## a-HfO2 (6.7 OH/nm²), reaction HfCl4 → HfCl3* + Cl* at a full inhibitor layer of octylphosphonic acid (bound by OctPO3H2 + OH* → PC8H17O3* + H* + H2O; 5.0 per nm²), in-plane cell area 1.19 nm², pressure of the gas 10 Pa
transition-state theory on ωB97M-V//r2SCAN+rVV10 results
remark: not checked against measurements; from a constrained structure, not a true saddle; one patch of a glass that a learned potential made; the reference layer relaxed to a lower form; with estimated vibrations
log10 of the rate constant from the adsorbed state in s⁻¹ at 250 °C: -15.3

## bare TiN(100), reaction Ru(acac)2(CO)2 → C12H13O6Ru* + H* (by C-H scission, with the H going to the surface's N; Ru(acac)2(CO)2 = bis(acetylacetonato)dicarbonylruthenium) at a full inhibitor layer of bis(dimethylamino)dimethylsilane (bound by SiMe2(NMe2)2 → SiC4H12N* + C2H6N*; 1.1 per nm²), 1.78 nm² cell, gas at 10 Pa
transition-state theory on r2SCAN+rVV10 results
remark: not checked against measurements; the product can fall back, so it assumes a further step that takes 1 s; with estimated vibrations
log10(net TOF / s⁻¹) at 150 °C, without competing reactions: -19.8
log10(net TOF / s⁻¹) at 250 °C, without competing reactions: -19.6
log10(net TOF / s⁻¹) at 350 °C, without competing reactions: -19.4

## bare Cu(111), reaction [C3H2N2]H* + HfCl4 → [C3H2N2]HfCl3* + HCl at a full inhibitor layer of imidazole (bound by imidazole → C3H3N2* + ½ H2; 6.1 per nm²), less one molecule per cell,, 1.48 nm² cell, gas at 10 Pa
transition-state theory on r2SCAN+rVV10 results
remark: not checked against measurements; with estimated vibrations
kB T² d ln k/dT for the reaction from the adsorbed state at 250 °C: 1.65 eV
log10(A / s⁻¹) for the reaction from the adsorbed state at 250 °C: 13.1
log10 of the rate constant from the adsorbed state in s⁻¹ at 250 °C: -2.8
lg of the reactive collision probability at the surface at 250 °C: -11.9

## W(110), with half a layer of O in threefold hollows (2×1), reaction MoCl5 → MoCl4* + Cl* at a full inhibitor layer of (dimethylamino)trimethylsilane (bound by SiMe3(NMe2) → SiC3H9* + C2H6N*; 1.2 per nm²), 1.70 nm² cell
r2SCAN+rVV10 results
reacting Mo-Cl distance at the transition state: 3.21 angstrom
reacting Cl-W distance at the transition state: 3.67 angstrom
reacting Mo-O distance at the transition state: 2.22 angstrom